compound  space group  system  method  remark  result
OH⁻-mediated Sn–O bond scission in the SnO$_2$ model cluster Sn(OH)$_3$-OSn(OH)$_3$ in water  -  6 further explicit waters, etchant at 1 mol/L, hydrolysis  LC-ωPBE-D3(BJ)/SMD//B3LYP-D4  this method missed its lab check; the change with temperature is unreliable; rough, as its top isn't a saddle; the metal has fewer neighbors than in many solids, so may react far more easily than its film; the metal may hold too few waters; ωB97M-V's barriers on metals are below measured ones; forms with a further bridge, which can be much lower, were left out  log10 of the per-bond transition state theory rate in s⁻¹ at 80 °C in 1 M etchant 8.1
the reaction chain-C6* → 2 CCC* on Si-terminated PtSi(011) (axes b < a < c)  -  chain-C6: a chain of bare carbon atoms  optB88-vdW//rev-vdW-DF2  not checked against measurements; the surface itself rearranges  ΔE$_{rxn}$ (species adsorbed separately) 1.31 eV
MgO  Fm-3m  F on O's site next to N on O's site, in its lowest form at each charge  HSE06 hybrid DFT  the pair may not be bound; the supercell may bias an open shell's anisotropy; not checked against measurements  defect level E(+2/+1) − E$_v$, hydrostatic strain with ΔV/V₀ = -1.5% 0.572 eV; defect level E(+2/+1) − E$_v$, hydrostatic strain with ΔV/V₀ = +1.5% 0.655 eV; defect level (+2/+1) above E$_v$ with -2% biaxial strain in the (001) plane, in the energetically preferred orientation 0.497 eV; defect level (+2/+1) above E$_v$ with +2% biaxial strain in the (001) plane, in the energetically preferred orientation 0.670 eV; Fermi level above E$_V$ at which the stable charge state changes between +2 and +1, for the lowest-energy defect orientation at -1% strain under uniaxial stress along [110] 0.572 eV; Fermi level above E$_V$ at which the stable charge state changes between +2 and +1, for the lowest-energy defect orientation at +1% strain under uniaxial stress along [110] 0.576 eV
W on the Ru site at the Σ3 (112)[1$\bar{1}$0] symmetric tilt grain boundary of CsCl-type RuAl  -  1.15 solute atoms per nm²  PBEsol + Landauer transport  the same calculation in r2SCAN missed its lab check on pure metals' clean boundaries; may not be converged  RA_doped − RA_clean 0.173 fΩ m²; ASR (area-specific resistance) 0.795 fΩ m²; electron reflection coefficient R (mean) 52.0 %; ballistic Landauer conductance per unit area 0.6545 ×10¹⁵ S/m²
gas-phase dissociative electron attachment e⁻ + BMe(NMe2)2 → B(NMe2)2 + CH3⁻  -  -  B2GP-PLYP-D3(BJ)//ωB97X-D3(BJ)  not checked against measurements  0 K thermochemical limit for the reaction 4.22 eV
bare GaAs(110)  -  O atom (bonded to H and C; donating an H bond to O) of intact adsorbed acetylacetone (enol), coverage 0.74 per nm²  PBEsol ΔSCF on r2SCAN+rVV10 geometries  its lab check passed, but had no case like this; less sure, as electrons probably drifted into a level that the hole pulls down  O 1s XPS binding energy referred to the vacuum level of the surface before adsorption and calibrated to a single measured peak 538.66 eV
fcc Cu(111) / 7 atomic planes of Ta-terminated WC-type TaN(0001) / fcc Cu(111) junction  -  listed from the bottom up, matched at 4:3:4 surface cells, strained by up to 0.4%, each crystal's close-packed rows turned from the last one's by 30° then 30°, the two leads twinned  r2SCAN meta-GGA  this method missed its lab check; an idealized interface; it has moments that may be an artifact  work of adhesion between the TaN and the upper Cu 3.85 J m-2
Ne–Re pair (neutral atoms, isolated)  -  lowest electronic state found, head-on collision, by centre-of-mass energy  scalar-relativistic LDA  not checked against measurements  distance of closest approach r$_0$ at E = 300 eV 0.719 Å; distance of closest approach r$_0$ at E = 1000 eV 0.514 Å; distance of closest approach r$_0$ at E = 3000 eV 0.352 Å
oxidative attack of HO$_2$⁻ on the Si–Si bond of the SiH$_2$F–SiH$_3$ cluster model of Si in water  -  3 further explicit waters, etchant at 1 mol/L, multistep oxidation  PBE0-D3(BJ)/SMD//B3LYP-D4  this method missed its lab check  Gibbs free energy of activation ΔG‡ at 25 °C for the greatest climb from the reactants or any previously reached minimum 23.4 kJ/mol; log10 of the per-bond transition state theory rate in s⁻¹ at 25 °C in 1 M etchant 8.7
Mg–Ar pair (neutral atoms, isolated)  -  lowest electronic state found, head-on collision, by centre-of-mass energy  scalar-relativistic LDA  not checked against measurements  distance of closest approach r$_0$ at E = 1 eV 2.202 Å; distance of closest approach r$_0$ at E = 3 eV 1.845 Å; distance of closest approach r$_0$ at E = 10 eV 1.510 Å; distance of closest approach r$_0$ at E = 30 eV 1.222 Å; distance of closest approach r$_0$ at E = 100 eV 0.878 Å; distance of closest approach r$_0$ at E = 300 eV 0.618 Å
[Zr(SO$_3$)(OH)$_2$(H$_2$O)$_4$](aq)  -  dodecahedral, singlet, ligand bound by 2 O; ligand, in any protonation state: sulfite  ωB97M-V/SMD//B3LYP-D4 with no outer waters  -  HOMO energy level (E$_{HOMO}$) -9.014 eV; ε$_{LUMO}$ (orbital may be diffuse) 0.589 eV; implicit solvation energy -247.1 kJ/mol; dipole moment μ 12.88 D
Al-substituted m-phase HfO$_2$ (P21/c) with an Al cation fraction of 6.25% and a compensating O-vacancy fraction of 1.56%  -  clamped to the polar phase's (001) plane at 0% biaxial strain, in its own lowest orientation, one quasi-random Hf30Al2O63 cell  DFT (PBEsol)  not checked against measurements  energy above the polar Pca2_1 film -46.5 meV per formula unit
HCHO(ads) → HCO(ads) + H(ads) on CoSi(100) with mixed Co/Si termination  -  -  rev-vdW-DF2  -  C-H separation at the saddle point for the dissociating bond 1.80 Å; magnitude of the TS imaginary frequency with the slab atoms held fixed 376 cm^-1; net Bader charge of the adsorbate at the transition state -0.81 e; zero-point energy correction to the forward activation energy -0.10 eV
gas-phase reaction Ag(hfac)(PF3) → Ag(hfac) + PF3  -  hfac: hexafluoroacetylacetonato  PBE0-D3(BJ)  not checked against measurements  BDE_298 106.6 kJ/mol; ΔS(298 K, 1 bar) for the reaction 156 J/(mol K)
borophosphosilicate glass (BPSG) with 3 B and 2 P atoms per 14 Si atoms (Si$_{28}$B$_6$P$_4$O$_{75}$ cell)  -  one Xe atom, at one cell's bottleneck, in a ring of 5 Si, 2 P and 7 O atoms, centred 0.87 Å from the nearest atom of the undisturbed glass, closest contact Xe to O 2.87 Å  transition-state theory on r2SCAN+rVV10  not checked against measurements; the glass is a bond-switching model; bonds of the glass change; counted from a lower form of the glass; uncertain by an order of magnitude or more; a real film may be far more permeable  log10 of that cell's dilute-gas permeability in mol/(m s Pa) at 25 °C -48.0; log10 of that cell's dilute-gas permeability in mol/(m s Pa) at 200 °C -35.6; log10 of that cell's dilute-gas permeability in mol/(m s Pa) at 400 °C -29.3; log10 of that cell's dilute-gas permeability in mol/(m s Pa) at 900 °C -22.9
Ru(CH2CHCHCH2)(PhEt) adsorbed on Ru(0001) precovered with 0.6 PhEt per nm²  -  1.59 nm² cell, PhEt: ethylbenzene  RPBE//rev-vdW-DF2  the same calculation in rev-vdW-DF2 missed its lab check on clean surfaces  adsorption energy ΔE$_{ads}$ (exothermic negative) 0.48 eV; shift in adsorption energy vs. the clean surface (positive if weaker) 0.88 eV